First-principles data

An ultrathin sheet of antimony selenide was studied in HSE06@PBE, where its ionization potential (IP) equals 5.42 eV.
Within HSEsol, InGa2Al2As5 in R3m, no. 160 is found to have a calculated largest Eg near the Fermi energy of 1.139 eV and a calculated electronic gap between occupied and empty levels of 1.139 eV.